1. V2Zr (space group I4/mmm): PET-OMat-S (machine-learned potential) E_form 0.09 eV per atom
2. Ba4O6Pd (space group R-3c), under biaxial strain of +0.8% in the (10-10) plane: MACE-MPA-0 (machine-learned potential) average volume per atom 18.3 Å³ per atom
3. Bi2Te2Se (space group R-3m), -3% biaxial strain in the (0001) plane: PET-OMat-S+D3(BJ) (machine-learned potential) strain energy E_s 9.052 meV/atom, ⟨σ_∥⟩ (tension positive) -1.550 GPa
4. In2Al2AsPSb2 (space group Pmm2), -1.5% uniaxial strain along [100]: PBE0 calculated min. direct gap 1.318 eV
5. Cd4S3Se (space group C2/m), under biaxial strain of -0.5% in the (001) plane: PET-OMAD-S (machine-learned potential) average volume per atom 20.3 Å³ per atom
6. AlInO3 (space group Cc), +3% uniaxial deformation along [010], cell otherwise fixed: GGA-PBE average nearest-neighbour interatomic distance 1.849 Å, minimum first-shell coordination distance d_min of In 2.098 Å, distance from In to its farthest first-shell neighbor 2.201 Å
7. SSeZn2 (space group R-3m): GGA-PBE E_form -0.44 eV per atom
8. Cr7MoN8 (space group Cm), -0.75% biaxial strain in the (001) plane: GGA-PBE (remark: doubtful: the cells may differ in a second way, such as a distortion that only some of them made, so their differences needn't come from the stated change) average nearest-neighbour interatomic distance 1.981 Å, minimum first-shell coordination distance d_min of Mo 2.068 Å, distance from Mo to its farthest first-shell neighbor 2.106 Å